PBEsol run on YInN2 (space group P-4m2, #115) finished: calculated minimum direct energy gap = 1.455 eV
PBE run on Cu3Au-type Pt3In finished: bulk modulus K = 195 GPa